DFT results

r2SCAN+rVV10 on rev-vdW-DF2 geometries predicts that an ordered monolayer of the carboxylic acid C7HF5O2 (R-COOH → RCOO* + ½ H2, R = pentafluorophenyl) on uncoated RuAl(110) substrate (remark: not checked against measurements; r2SCAN+rVV10's magnetism here may be an artefact; a small difference, which magnifies errors) has an energy change per molecule added on taking the packing density from 2.66 to 3.19 per nm² (negative if energy is released) of -2.3 eV and an energy change per molecule added on taking the packing density from 3.19 to 3.99 per nm² (negative if energy is released) of -2.3 eV.

DD-r2SCAN predicts that a Re substitutional on Ga in monoclinic Ga2O3 (6-fold O-coordinated Ga site, mean distance 2.00 Å, total magnetic moment 2 μB for q = +2 and 3 μB for q = +1) (remark: such values missed their lab check) has a FWHM at 0 K of the luminescence from electron capture by a centre of charge +2 of 0.59 eV.